Simulation summary

formula, symmetry, case, theory, volume [Å³/atom]
ordered Al0.75In0.25As, "P-43m, No. 215", at 3 gigapascals, MACE-MPA-0 (machine-learned potential), 23.8